First-principles data

At the HSE06-D3(BJ)//r2SCAN+rVV10 level, the reaction H2(g) + Cl* → H* + HCl(g) (exchange with a surface group; the two bonds swap partners) at a surface Si atom on chlorine-terminated Si(001)-2×1 surface, in-plane strain −3.0% (positive = tensile) (A = 2.22 nm² per surface cell) (remark: not checked against measurements) shows a precursor-state adsorption energy before reaction (negative = bound) of -0.04 eV, a reaction energy with both reactants and products at infinite separation of 0.72 eV, a pre-desorption reaction energy, from separated reactants to adsorbed products of 0.53 eV and a desorption energy of the gaseous product of 0.19 eV.
According to RPBE//r2SCAN+rVV10, the reaction SiH2Cl2(g) → SiHCl2* + H* (dissociative adsorption) at the two atoms of one dimer (bare Ge and bare Ge) on Ge(001)-(2×1) with all other surface sites capped by H (A = 2.56 nm² per surface cell) (remark: not checked against measurements) has a precursor-state adsorption energy before reaction (negative = bound) of 0.22 eV and an overall reaction energy, from the separated reactants to the product of -0.87 eV.